Relaxed structures from a DFT study of these cases:
- HfCl4 adsorbed on a full inhibitor layer of imidazole (bound by imidazole → C3H3N2* + ½ H2; 6.1 per nm²) on bare W(110)
- the reaction HfCl4 → HfCl3* + Cl* at a full inhibitor layer of imidazole (bound by imidazole → C3H3N2* + ½ H2; 6.1 per nm²) on bare W(110)
- the reaction [C3H2N2]H* + HfCl4 → [C3H2N2]HfCl3* + HCl at a full inhibitor layer of imidazole (bound by imidazole → C3H3N2* + ½ H2; 6.1 per nm²) on bare W(110)
- HfCl4 adsorbed on a full inhibitor layer of imidazole (bound by imidazole → C3H3N2* + ½ H2; 6.1 per nm²), less one molecule per cell, on bare W(110)
- the reaction HfCl4 → HfCl3* + Cl* at a full inhibitor layer of imidazole (bound by imidazole → C3H3N2* + ½ H2; 6.1 per nm²), less one molecule per cell, on bare W(110)

They can include metastable forms and reference structures, such as a clean host or a free molecule. Learned potentials proposed many of the starting structures, and made any amorphous part.

A slab (C27Cl4H27HfN18W84), relaxed in r2SCAN+rVV10 with the first 42 atoms held:
161
Lattice="12.9382 0 0 -5.9863 11.47 0 0 0 30" pbc="T T F"
W 3.862 0.273 6
W 11.586 0.819 6
W 6.373 1.365 6
W 1.159 1.912 6
W 8.883 2.458 6
W 3.669 3.004 6
W -1.545 3.55 6
W 6.179 4.096 6
W 0.965 4.643 6
W 8.69 5.189 6
W 3.476 5.735 6
W -1.738 6.281 6
W 5.986 6.827 6
W 0.772 7.374 6
W 8.497 7.92 6
W 3.283 8.466 6
W -1.931 9.012 6
W 5.793 9.558 6
W 0.579 10.104 6
W -4.635 10.651 6
W 3.09 11.197 6
W 0 0 8.235
W 7.724 0.546 8.235
W 2.51 1.092 8.235
W 10.235 1.639 8.235
W 5.021 2.185 8.235
W -0.193 2.731 8.235
W 7.531 3.277 8.235
W 2.317 3.823 8.235
W 10.042 4.37 8.235
W 4.828 4.916 8.235
W -0.386 5.462 8.235
W 7.338 6.008 8.235
W 2.124 6.554 8.235
W -3.09 7.101 8.235
W 4.635 7.647 8.235
W -0.579 8.193 8.235
W 7.145 8.739 8.235
W 1.931 9.285 8.235
W -3.283 9.832 8.235
W 4.441 10.378 8.235
W -0.772 10.924 8.235
W -1.929 8.993 10.426
W 3.849 0.27 10.464
W 11.571 0.824 10.465
W 6.389 1.371 10.46
W 1.155 1.889 10.471
W 8.878 2.476 10.464
W 3.655 2.993 10.482
W -1.538 3.548 10.463
W 6.172 4.107 10.463
W 0.955 4.645 10.465
W 8.695 5.186 10.474
W 3.489 5.736 10.461
W -1.745 6.283 10.481
W 6.003 6.836 10.465
W 0.804 7.374 10.463
W 8.498 7.91 10.475
W 3.298 8.462 10.457
W 5.793 9.566 10.465
W 0.571 10.106 10.457
W -4.645 10.644 10.486
W 3.077 11.191 10.503
W 7.72 0.594 12.641
W 5.04 2.203 12.594
W 2.293 3.837 12.623
W 4.819 4.923 12.631
W 2.079 6.525 12.648
W 4.639 7.662 12.638
W -0.58 8.204 12.646
W -3.265 9.856 12.618
W -0.775 10.908 12.593
W 0.039 0.004 12.691
W 2.533 1.121 12.739
W 10.252 1.65 12.719
W -0.217 2.715 12.669
W 7.507 3.258 12.736
W 10.038 4.385 12.682
W -0.404 5.499 12.688
W 7.306 5.984 12.682
W 7.157 8.753 12.699
W 4.489 10.369 12.679
W -3.109 7.084 12.751
W 1.941 9.295 12.793
N 4.198 3.57 14.233
C 3.293 2.448 14.286
C 2.698 7.977 14.31
N 0.276 11.333 14.39
C 1.351 10.467 14.478
C -3.723 10.761 14.502
C -0.052 3.581 14.65
N -4.947 11.396 14.638
C 10.297 0.79 14.718
C 9.337 4.006 14.699
C 7.358 6.8 14.687
N 4.041 7.811 14.697
C -1.234 8.118 14.675
N 8.097 3.459 14.83
N -0.34 4.904 14.778
N -2.435 7.503 14.833
N 7.223 8.147 14.787
N 4.59 10.931 14.764
N 1.986 7.062 15.111
H 0.997 7.213 15.241
C 4.567 3.881 15.544
C 6.032 0.445 15.63
N 3.127 2.237 15.643
H 5.266 4.671 15.741
C 4.128 7.002 15.727
H 5.244 1.16 15.78
N 1.726 10.517 15.799
N -3.215 10.662 15.778
N 0.22 3.14 15.911
N -0.836 8.521 15.919
C 0.807 0.144 15.982
N 10.216 1.193 16.017
H 2.549 1.504 16.025
N 9.778 4.243 15.969
N 7.281 6.32 15.963
H -2.342 10.203 15.993
H 0.479 2.191 16.122
C -0.231 5.266 16.1
H 5.082 6.695 16.113
C 7.077 8.487 16.106
H 0.033 8.994 16.131
C 4.667 10.522 16.069
C 7.794 3.327 16.16
H -2.269 4.675 16.188
H 7.39 5.347 16.223
C 2.831 6.554 16.187
C -2.751 7.494 16.166
H 2.565 10.093 16.168
H 9.991 2.131 16.308
H 2.771 5.463 16.307
H 4.859 9.503 16.348
H -0.151 0.475 16.351
C 3.891 3.08 16.397
H 6.961 9.499 16.435
H 6.871 2.893 16.504
H -0.418 6.26 16.466
H -3.64 7.037 16.548
C 0.95 11.408 16.501
C -4.111 11.132 16.693
C 0.119 4.161 16.825
C 10.427 0.134 16.872
C 8.837 3.828 16.896
C 7.114 7.355 16.86
C -1.766 8.124 16.868
H 3.899 3.052 17.474
H 7.09 0.116 17.552
H -3.952 11.054 17.757
H 10.379 0.223 17.945
H 0.299 4.033 17.88
H 7.015 7.196 17.921
H -1.617 8.282 17.921
H 8.98 3.928 17.959
Cl 1.198 8.644 18.339
Cl 4.768 5.396 18.542
Hf 2.958 7.014 18.467
Cl 4.47 8.719 19.13
Cl 1.637 5.646 19.861

A slab (C27H27N18W84), relaxed in r2SCAN+rVV10 with the first 42 atoms held:
156
Lattice="12.9382 0 0 -5.9863 11.47 0 0 0 25" pbc="T T F"
W 3.862 0.273 6
W 11.586 0.819 6
W 6.373 1.365 6
W 1.159 1.912 6
W 8.883 2.458 6
W 3.669 3.004 6
W -1.545 3.55 6
W 6.179 4.096 6
W 0.965 4.643 6
W 8.69 5.189 6
W 3.476 5.735 6
W -1.738 6.281 6
W 5.986 6.827 6
W 0.772 7.374 6
W 8.497 7.92 6
W 3.283 8.466 6
W -1.931 9.012 6
W 5.793 9.558 6
W 0.579 10.104 6
W -4.635 10.651 6
W 3.09 11.197 6
W 0 0 8.235
W 7.724 0.546 8.235
W 2.51 1.092 8.235
W 10.235 1.639 8.235
W 5.021 2.185 8.235
W -0.193 2.731 8.235
W 7.531 3.277 8.235
W 2.317 3.823 8.235
W 10.042 4.37 8.235
W 4.828 4.916 8.235
W -0.386 5.462 8.235
W 7.338 6.008 8.235
W 2.124 6.554 8.235
W -3.09 7.101 8.235
W 4.635 7.647 8.235
W -0.579 8.193 8.235
W 7.145 8.739 8.235
W 1.931 9.285 8.235
W -3.283 9.832 8.235
W 4.441 10.378 8.235
W -0.772 10.924 8.235
W -1.928 8.993 10.428
W 3.851 0.27 10.47
W 11.573 0.825 10.464
W 6.389 1.37 10.467
W 1.158 1.89 10.474
W 8.876 2.474 10.467
W 3.655 2.991 10.481
W -1.539 3.547 10.464
W 6.173 4.109 10.462
W 0.948 4.636 10.453
W 8.695 5.185 10.474
W 3.488 5.734 10.454
W -1.747 6.282 10.484
W 6 6.84 10.47
W 0.799 7.369 10.451
W 8.496 7.91 10.479
W 3.309 8.469 10.453
W 5.793 9.566 10.468
W 0.575 10.104 10.468
W -4.642 10.645 10.487
W 3.077 11.193 10.5
W 5.035 2.215 12.601
W 2.294 3.846 12.62
W 4.811 4.933 12.619
W 2.086 6.534 12.574
W -3.27 9.855 12.621
W -0.77 10.906 12.604
W 0.037 0.006 12.684
W 7.717 0.584 12.652
W 10.249 1.652 12.717
W -0.213 2.721 12.669
W 7.498 3.255 12.735
W 10.033 4.386 12.685
W -0.399 5.505 12.688
W 7.297 5.988 12.691
W -3.113 7.084 12.748
W 4.628 7.661 12.667
W -0.591 8.202 12.653
W 7.151 8.757 12.706
W 4.488 10.37 12.673
W 2.54 1.131 12.76
W 1.93 9.279 12.762
N 4.12 3.649 14.236
C 3.333 2.442 14.311
C 2.624 7.908 14.344
N 0.324 11.303 14.407
C 1.368 10.393 14.486
C -3.733 10.754 14.5
C -0.031 3.594 14.642
N -4.945 11.421 14.625
C 10.291 0.792 14.712
C 9.319 4.018 14.7
C 7.295 6.801 14.694
C -1.245 8.103 14.686
N 8.078 3.469 14.828
N -0.39 4.899 14.789
N 3.935 7.804 14.76
N 7.195 8.152 14.808
N 4.568 10.93 14.778
N -2.445 7.491 14.867
H 0.884 7.11 15.186
N 1.883 7.234 15.291
C 4.451 4.036 15.537
C 6.106 0.416 15.652
N 3.217 2.229 15.679
H 5.062 4.904 15.702
H 5.346 1.163 15.802
N 1.726 10.388 15.825
N -3.236 10.658 15.784
N 0.307 3.162 15.89
N -0.831 8.525 15.925
C 0.802 0.182 15.965
N 10.238 1.222 16.005
N 9.754 4.25 15.976
N 7.211 6.309 15.965
C 3.952 7.18 15.969
H -2.386 10.163 16.01
H 2.727 1.442 16.075
H 0.652 2.234 16.078
C -0.271 5.254 16.11
C 7.074 8.484 16.128
H 0.03 9.03 16.088
H 2.611 10.02 16.146
C 4.673 10.548 16.087
C 7.768 3.332 16.153
H -2.295 4.683 16.194
H 7.328 5.333 16.205
C -2.752 7.506 16.199
H -0.146 0.555 16.317
H 10.05 2.175 16.274
C 2.678 6.819 16.32
C 3.882 3.177 16.409
H 4.867 9.53 16.375
H 6.84 2.898 16.485
H -0.523 6.231 16.486
H 4.87 7.003 16.502
H 7.002 9.499 16.461
C 0.995 11.333 16.524
H -3.646 7.063 16.591
C -4.134 11.154 16.69
C 0.166 4.167 16.816
C 10.46 0.178 16.877
C 8.808 3.831 16.899
C 7.084 7.341 16.874
C -1.76 8.149 16.888
H 2.297 6.254 17.153
H 3.903 3.159 17.487
H 7.152 0.056 17.571
H -3.994 11.072 17.756
H 10.458 0.301 17.947
H 0.361 4.026 17.867
H 7.045 7.179 17.939
H -1.622 8.343 17.939
H 8.953 3.919 17.963

A slab (C27Cl4H27HfN18W84), relaxed in r2SCAN+rVV10 with the first 42 atoms held:
161
Lattice="12.9382 0 0 -5.9863 11.47 0 0 0 30" pbc="T T F"
W 3.862 0.273 6
W 11.586 0.819 6
W 6.373 1.365 6
W 1.159 1.912 6
W 8.883 2.458 6
W 3.669 3.004 6
W -1.545 3.55 6
W 6.179 4.096 6
W 0.965 4.643 6
W 8.69 5.189 6
W 3.476 5.735 6
W -1.738 6.281 6
W 5.986 6.827 6
W 0.772 7.374 6
W 8.497 7.92 6
W 3.283 8.466 6
W -1.931 9.012 6
W 5.793 9.558 6
W 0.579 10.104 6
W -4.635 10.651 6
W 3.09 11.197 6
W 0 0 8.235
W 7.724 0.546 8.235
W 2.51 1.092 8.235
W 10.235 1.639 8.235
W 5.021 2.185 8.235
W -0.193 2.731 8.235
W 7.531 3.277 8.235
W 2.317 3.823 8.235
W 10.042 4.37 8.235
W 4.828 4.916 8.235
W -0.386 5.462 8.235
W 7.338 6.008 8.235
W 2.124 6.554 8.235
W -3.09 7.101 8.235
W 4.635 7.647 8.235
W -0.579 8.193 8.235
W 7.145 8.739 8.235
W 1.931 9.285 8.235
W -3.283 9.832 8.235
W 4.441 10.378 8.235
W -0.772 10.924 8.235
W -1.533 3.538 10.437
W -1.715 6.283 10.427
W 8.504 7.926 10.45
W -1.926 8.996 10.421
W 5.777 9.57 10.445
W 3.84 0.261 10.471
W 11.566 0.813 10.453
W 6.385 1.364 10.457
W 1.162 1.914 10.478
W 8.878 2.467 10.455
W 3.686 3 10.477
W 6.174 4.113 10.475
W 0.978 4.666 10.471
W 8.699 5.19 10.454
W 3.478 5.724 10.536
W 5.99 6.822 10.474
W 0.808 7.384 10.516
W 3.289 8.452 10.507
W 0.573 10.091 10.48
W -4.647 10.652 10.476
W 3.076 11.187 10.509
W 0.041 0.028 12.65
W 7.733 0.578 12.636
W 5.046 2.209 12.589
W -0.211 2.752 12.582
W -0.492 5.504 12.607
W 7.344 6.022 12.611
W 7.107 8.743 12.625
W -0.795 10.887 12.598
W 2.539 1.129 12.722
W 10.262 1.656 12.711
W 7.544 3.219 12.673
W 2.294 3.823 12.689
W 10.046 4.384 12.663
W -3.149 7.147 12.666
W 4.626 7.687 12.663
W -0.649 8.189 12.74
W -3.273 9.862 12.67
W 4.5 10.378 12.716
W 4.871 4.855 12.763
W 2.061 6.531 12.784
W 1.906 9.289 12.829
C 0.375 4.077 14.197
C 3.289 2.417 14.329
N 4.183 3.527 14.433
N 1.382 5.078 14.37
N 0.215 11.379 14.392
C 8.894 7.643 14.505
C 1.383 10.629 14.475
C -3.812 10.758 14.537
N 1.018 0.039 14.589
C 9.383 4.04 14.622
C 2.52 8.055 14.562
C 10.332 0.864 14.724
N 3.825 7.634 14.69
N 7.672 8.332 14.667
N 8.128 3.452 14.767
Cl 6.258 5.738 14.757
N 4.615 11.008 14.84
C -0.838 7.879 14.909
N 0.065 3.648 15.473
H -0.791 9.901 15.527
C 5.98 0.573 15.591
N 3.001 2.082 15.639
H -0.633 2.939 15.636
H 5.135 1.218 15.738
C 1.672 5.114 15.731
N -0.827 6.749 15.659
C 4.381 3.758 15.797
N -3.64 7.344 15.759
N 2.025 8.085 15.847
N -0.875 8.933 15.809
N -3.458 10.537 15.848
N 1.827 10.858 15.765
C 0.68 0.248 15.912
H 2.294 1.414 15.913
N 9.796 4.374 15.878
H -2.776 6.852 15.917
C 7.338 8.34 15.931
N 10.272 1.354 16.004
C 7.747 3.52 16.022
H -2.323 4.964 15.989
C 4.105 7.454 16.018
H 2.441 5.743 16.127
H 1.087 8.366 16.082
H -2.741 9.875 16.106
H 2.712 10.534 16.129
H -0.201 0.789 16.203
H 10.046 2.316 16.218
H 4.977 4.562 16.169
C 4.718 10.687 16.172
H 6.458 8.836 16.292
C 6.985 0.234 16.439
H 6.802 3.127 16.356
C 0.87 4.251 16.395
H 5.06 7.136 16.384
C 3.659 2.877 16.518
H 4.885 9.687 16.526
C 8.302 7.616 16.744
C 2.985 7.768 16.744
C -4.39 11.079 16.697
C 8.718 4.217 16.839
C 10.486 0.342 16.919
C -0.822 7.11 16.988
C -0.858 8.471 17.113
H 0.816 4.026 17.448
H 7.182 0.542 17.454
H 3.562 2.775 17.587
H -4.254 8.203 17.61
H 9.014 3.684 17.762
H -0.811 6.376 17.781
H 2.814 7.754 17.808
H -4.342 10.96 17.768
H 10.483 0.501 17.985
H -0.866 9.13 17.966
Hf 7.76 5.947 18.233
Cl 6.202 4.21 18.764
Cl 6.21 7.624 18.984
Cl 9.596 6.014 19.675

A slab (C27Cl4H27HfN18W84), relaxed in r2SCAN+rVV10 with the first 42 atoms held:
161
Lattice="12.9382 0 0 -5.9863 11.47 0 0 0 30" pbc="T T F"
W 3.862 0.273 6
W 11.586 0.819 6
W 6.373 1.365 6
W 1.159 1.912 6
W 8.883 2.458 6
W 3.669 3.004 6
W -1.545 3.55 6
W 6.179 4.096 6
W 0.965 4.643 6
W 8.69 5.189 6
W 3.476 5.735 6
W -1.738 6.281 6
W 5.986 6.827 6
W 0.772 7.374 6
W 8.497 7.92 6
W 3.283 8.466 6
W -1.931 9.012 6
W 5.793 9.558 6
W 0.579 10.104 6
W -4.635 10.651 6
W 3.09 11.197 6
W 0 0 8.235
W 7.724 0.546 8.235
W 2.51 1.092 8.235
W 10.235 1.639 8.235
W 5.021 2.185 8.235
W -0.193 2.731 8.235
W 7.531 3.277 8.235
W 2.317 3.823 8.235
W 10.042 4.37 8.235
W 4.828 4.916 8.235
W -0.386 5.462 8.235
W 7.338 6.008 8.235
W 2.124 6.554 8.235
W -3.09 7.101 8.235
W 4.635 7.647 8.235
W -0.579 8.193 8.235
W 7.145 8.739 8.235
W 1.931 9.285 8.235
W -3.283 9.832 8.235
W 4.441 10.378 8.235
W -0.772 10.924 8.235
W 3.306 8.456 10.44
W -1.922 8.988 10.428
W 3.853 0.261 10.46
W 11.578 0.843 10.477
W 6.396 1.366 10.455
W 8.861 2.47 10.469
W 3.666 2.986 10.461
W -1.53 3.557 10.46
W 6.18 4.115 10.466
W 0.951 4.634 10.472
W 8.685 5.191 10.474
W 3.485 5.718 10.475
W -1.752 6.287 10.471
W 5.994 6.84 10.476
W 0.799 7.37 10.45
W 8.489 7.911 10.468
W 5.794 9.582 10.484
W 0.583 10.11 10.476
W -4.637 10.652 10.478
W 3.087 11.167 10.481
W 1.157 1.905 10.552
W 5.037 2.216 12.531
W 10.193 1.681 12.588
W 4.787 4.94 12.626
W 2.095 6.55 12.578
W -3.268 9.814 12.581
W 4.488 10.421 12.613
W -0.777 10.888 12.602
W 7.673 0.614 12.732
W -0.228 2.722 12.734
W 10.023 4.425 12.66
W -0.402 5.476 12.655
W 7.283 5.998 12.712
W -3.106 7.084 12.744
W 4.621 7.682 12.669
W -0.569 8.202 12.659
W 7.146 8.76 12.703
W 2.566 1.114 12.771
W 7.504 3.271 12.755
W 2.223 3.843 12.776
W 1.95 9.281 12.798
W -5.893 11.43 12.783
N 11.246 0.207 14.238
N 4.132 3.65 14.242
C 11.698 1.576 14.288
C 3.593 2.313 14.286
C 2.732 7.969 14.338
N 0.396 11.312 14.319
C 1.418 10.328 14.524
C -3.537 10.662 14.491
N 1.343 0.018 14.612
C 0.973 3.904 14.568
C 9.338 4.177 14.696
N 0.026 4.891 14.717
C 7.294 6.878 14.713
C -1.236 7.985 14.677
N 8.089 3.664 14.84
N -2.457 7.415 14.841
N 4.038 7.926 14.773
N 7.165 8.228 14.778
C 6.828 0.986 14.97
H 6.128 1.793 15.114
H 1.006 7.085 15.172
N 2.013 7.172 15.218
C 4.574 3.98 15.53
C 4.929 11.276 15.53
N 3.738 1.949 15.628
N 11.526 1.913 15.622
H 5.05 4.926 15.71
H 4.533 10.292 15.702
N 1.27 3.479 15.849
N -3.032 10.524 15.758
N 1.979 10.567 15.78
H 3.744 0.979 15.907
C 4.073 7.198 15.935
N -0.802 8.331 15.926
C 1.179 0.318 15.964
C 7.802 0.573 15.989
H 8.749 1.119 15.975
H 1.929 2.736 16.047
H -1.229 2.836 15.978
N 9.819 4.348 15.957
N 7.224 6.441 16.004
H -2.248 9.934 15.99
C -0.182 5.104 16.056
C 7.025 8.622 16.08
H 0.075 8.79 16.131
C 7.828 3.487 16.18
H -2.237 4.788 16.16
C 2.822 6.729 16.225
C -2.762 7.4 16.177
H 0.392 0.942 16.327
H 7.364 5.477 16.287
C 11.047 0.865 16.362
C 4.363 2.935 16.354
H -0.802 5.9 16.44
H 4.996 6.999 16.448
H 6.895 9.652 16.361
H 6.926 3.043 16.557
H 9.263 6.997 16.559
C -3.843 11.152 16.672
C 0.593 4.218 16.766
C 8.908 3.918 16.896
C 7.078 7.512 16.87
C -1.736 7.96 16.88
H 2.455 6.14 17.047
H 10.827 0.958 17.414
H 4.618 2.787 17.391
H 3.941 8.577 17.422
H -3.645 11.119 17.73
H 0.718 4.088 17.829
Hf 1.59 10.828 17.795
H 7.034 7.392 17.94
H -1.581 8.134 17.93
H 9.097 3.93 17.956
Cl -0.704 11.442 18.072
Cl 4.173 9.568 18.269
Cl 1.075 8.521 18.444
Cl 8.698 0.884 19.266

A slab (C27Cl3H26HfN18W84), relaxed in r2SCAN+rVV10 with the first 42 atoms held:
159
Lattice="12.9382 0 0 -5.9863 11.47 0 0 0 30" pbc="T T F"
W 3.862 0.273 6
W 11.586 0.819 6
W 6.373 1.365 6
W 1.159 1.912 6
W 8.883 2.458 6
W 3.669 3.004 6
W -1.545 3.55 6
W 6.179 4.096 6
W 0.965 4.643 6
W 8.69 5.189 6
W 3.476 5.735 6
W -1.738 6.281 6
W 5.986 6.827 6
W 0.772 7.374 6
W 8.497 7.92 6
W 3.283 8.466 6
W -1.931 9.012 6
W 5.793 9.558 6
W 0.579 10.104 6
W -4.635 10.651 6
W 3.09 11.197 6
W 0 0 8.235
W 7.724 0.546 8.235
W 2.51 1.092 8.235
W 10.235 1.639 8.235
W 5.021 2.185 8.235
W -0.193 2.731 8.235
W 7.531 3.277 8.235
W 2.317 3.823 8.235
W 10.042 4.37 8.235
W 4.828 4.916 8.235
W -0.386 5.462 8.235
W 7.338 6.008 8.235
W 2.124 6.554 8.235
W -3.09 7.101 8.235
W 4.635 7.647 8.235
W -0.579 8.193 8.235
W 7.145 8.739 8.235
W 1.931 9.285 8.235
W -3.283 9.832 8.235
W 4.441 10.378 8.235
W -0.772 10.924 8.235
W 0.799 7.37 10.448
W 3.305 8.457 10.443
W -1.923 8.988 10.426
W 3.852 0.26 10.459
W 11.577 0.841 10.478
W 6.396 1.367 10.453
W 8.862 2.47 10.47
W 3.666 2.986 10.461
W -1.529 3.556 10.46
W 6.183 4.117 10.466
W 0.951 4.634 10.472
W 8.686 5.191 10.477
W 3.486 5.718 10.474
W -1.753 6.287 10.473
W 5.996 6.842 10.476
W 8.49 7.91 10.47
W 5.794 9.582 10.486
W 0.583 10.112 10.475
W -4.638 10.652 10.477
W 3.09 11.166 10.48
W 1.157 1.904 10.552
W 5.034 2.219 12.525
W 10.195 1.679 12.589
W 4.789 4.946 12.624
W 2.1 6.547 12.576
W -3.267 9.814 12.579
W 4.488 10.419 12.622
W -0.781 10.888 12.599
W 7.671 0.616 12.731
W -0.229 2.716 12.733
W 10.027 4.423 12.661
W -0.399 5.473 12.654
W 7.286 6 12.715
W 4.616 7.687 12.676
W -0.568 8.201 12.652
W 7.146 8.761 12.7
W 2.566 1.115 12.769
W 7.505 3.273 12.757
W 2.221 3.842 12.775
W -3.102 7.087 12.754
W 1.941 9.289 12.795
W -5.893 11.434 12.788
N 4.132 3.653 14.24
N 11.231 0.187 14.261
C 11.698 1.554 14.289
C 3.594 2.315 14.283
C 2.734 7.96 14.317
N 0.388 11.335 14.304
C 1.42 10.363 14.512
C -3.531 10.653 14.492
N 1.357 0.02 14.612
C 0.978 3.899 14.567
C 9.346 4.182 14.699
N 0.023 4.877 14.717
C 7.315 6.896 14.71
C -1.201 7.977 14.678
N 8.087 3.691 14.838
N 4.037 7.961 14.772
N 7.174 8.246 14.773
C 6.831 1.036 14.92
N -2.428 7.431 14.865
H 6.113 1.823 15.084
H 1.036 6.995 15.11
N 2.039 7.114 15.166
C 4.576 3.982 15.526
N 3.741 1.95 15.625
N 11.55 1.91 15.62
C 4.927 11.277 15.568
H 5.043 4.932 15.709
N 1.28 3.477 15.847
H 4.52 10.301 15.77
N -3.028 10.509 15.76
N 1.972 10.62 15.775
H 3.745 0.979 15.902
H 8.758 1.165 15.931
C 4.082 7.216 15.92
N -0.728 8.309 15.918
C 1.195 0.321 15.964
C 7.805 0.633 15.96
H 1.947 2.739 16.044
H -1.189 2.835 15.962
N 9.824 4.344 15.962
N 7.262 6.465 16.003
H -2.266 9.892 15.995
C -0.184 5.088 16.057
C 7.042 8.643 16.074
H 0.178 8.72 16.094
C 7.817 3.52 16.176
H -2.224 4.764 16.169
C 2.858 6.684 16.176
C -2.703 7.418 16.209
H 0.413 0.951 16.326
C 4.368 2.936 16.35
H 7.397 5.501 16.288
C 11.074 0.877 16.38
H -0.808 5.881 16.442
H 6.902 9.672 16.353
H 6.9 3.1 16.544
H 4.986 7.113 16.489
H -3.62 7.04 16.611
C -3.837 11.143 16.673
C 0.6 4.209 16.766
C 8.901 3.931 16.897
C 7.111 7.535 16.866
C -1.648 7.956 16.892
H 2.504 6.061 16.978
H 10.874 0.981 17.434
H 4.624 2.791 17.387
Hf 1.452 10.895 17.739
H -3.647 11.105 17.732
H 0.73 4.083 17.829
H 7.067 7.417 17.936
H -1.464 8.117 17.94
H 9.086 3.95 17.958
Cl 5.194 0.05 18.203
Cl 1.385 8.565 18.357
Cl 9.039 0.381 19.198

A slab (C24Cl4H24HfN16W84), relaxed in r2SCAN+rVV10 with the first 42 atoms held:
153
Lattice="12.9382 0 0 -5.9863 11.47 0 0 0 27.5" pbc="T T F"
W 3.862 0.273 6
W 11.586 0.819 6
W 6.373 1.365 6
W 1.159 1.912 6
W 8.883 2.458 6
W 3.669 3.004 6
W -1.545 3.55 6
W 6.179 4.096 6
W 0.965 4.643 6
W 8.69 5.189 6
W 3.476 5.735 6
W -1.738 6.281 6
W 5.986 6.827 6
W 0.772 7.374 6
W 8.497 7.92 6
W 3.283 8.466 6
W -1.931 9.012 6
W 5.793 9.558 6
W 0.579 10.104 6
W -4.635 10.651 6
W 3.09 11.197 6
W 0 0 8.235
W 7.724 0.546 8.235
W 2.51 1.092 8.235
W 10.235 1.639 8.235
W 5.021 2.185 8.235
W -0.193 2.731 8.235
W 7.531 3.277 8.235
W 2.317 3.823 8.235
W 10.042 4.37 8.235
W 4.828 4.916 8.235
W -0.386 5.462 8.235
W 7.338 6.008 8.235
W 2.124 6.554 8.235
W -3.09 7.101 8.235
W 4.635 7.647 8.235
W -0.579 8.193 8.235
W 7.145 8.739 8.235
W 1.931 9.285 8.235
W -3.283 9.832 8.235
W 4.441 10.378 8.235
W -0.772 10.924 8.235
W 6.398 1.359 10.444
W 3.297 8.465 10.423
W -1.924 8.991 10.438
W 3.859 0.269 10.467
W 11.572 0.826 10.474
W 1.162 1.893 10.465
W 8.879 2.473 10.466
W 3.663 3.013 10.49
W -1.536 3.553 10.459
W 6.164 4.097 10.484
W 0.95 4.635 10.47
W 8.697 5.191 10.473
W 3.471 5.727 10.494
W -1.738 6.286 10.484
W 5.982 6.81 10.489
W 0.793 7.361 10.46
W 8.496 7.915 10.463
W 5.799 9.566 10.466
W 0.58 10.091 10.47
W -4.645 10.65 10.469
W 3.093 11.197 10.487
W 7.695 0.59 12.647
W 5.027 2.206 12.643
W 7.332 6.024 12.632
W 2.111 6.593 12.61
W 4.599 7.693 12.634
W 7.131 8.73 12.618
W -3.295 9.826 12.608
W -0.765 10.913 12.629
W 2.522 1.083 12.662
W 10.216 1.678 12.702
W -0.206 2.696 12.665
W 7.461 3.241 12.703
W 2.314 3.798 12.681
W 10.04 4.397 12.66
W -0.365 5.49 12.71
W -0.576 8.193 12.678
W 1.914 9.312 12.664
W 4.448 10.331 12.686
W -5.95 11.464 12.686
W 4.772 5.007 12.814
W -3.11 7.085 12.761
N 6.42 7.459 14.215
C 3.832 2.655 14.313
C 5.645 6.251 14.302
N 3.542 4.048 14.446
N 0.43 11.257 14.41
C 1.39 10.254 14.504
C -3.728 10.757 14.48
C -0.144 3.513 14.646
C 10.146 0.81 14.696
C 9.288 4.065 14.668
C -1.266 7.989 14.702
N 4.583 10.987 14.721
N -4.982 11.301 14.681
N 8.028 3.559 14.76
N -0.254 4.857 14.796
N -2.502 7.45 14.859
Cl 2.603 7.266 15.53
C 6.917 7.769 15.492
N 3.436 2.096 15.557
H 7.548 8.634 15.629
C 6.263 0.388 15.659
H 3.478 1.101 15.746
N -3.159 10.646 15.74
H 5.625 1.24 15.797
C 3.001 4.276 15.787
H 2.077 4.86 15.84
N 5.623 5.943 15.752
N 1.736 10.223 15.832
N -0.14 2.993 15.905
N 9.666 4.353 15.943
H 5.911 4.972 15.892
N -0.842 8.357 15.948
H -2.302 10.134 15.902
N 9.987 1.168 16.001
C 4.702 10.559 16.014
C -5.19 11.416 16.039
H -0.055 2.009 16.095
C 7.637 3.536 16.071
C -0.277 5.163 16.133
H 0.083 8.725 16.131
H -2.372 4.747 16.193
C -2.827 7.459 16.192
H 2.501 9.671 16.189
H 9.634 2.063 16.309
H 5.027 9.564 16.271
C 2.927 3.005 16.371
H 6.691 3.135 16.395
C 6.527 6.857 16.382
H 12.777 0.213 16.456
H -0.292 6.17 16.502
C 1.078 11.213 16.537
H 9.184 7.057 16.561
C -4.08 10.98 16.703
C 10.325 0.12 16.836
C -0.219 3.994 16.844
C 8.655 4.045 16.834
C -1.796 8.018 16.895
H 2.512 2.746 17.335
Hf 3.759 6.021 17.299
H 6.772 6.753 17.425
H 1.247 11.373 17.589
H -3.882 10.876 17.758
H 10.261 0.185 17.909
H -0.18 3.808 17.902
H 8.74 4.202 17.897
H -1.643 8.162 17.951
Cl 4.322 8.074 18.413
Cl 5.267 4.532 18.455
Cl 1.949 5.507 18.726
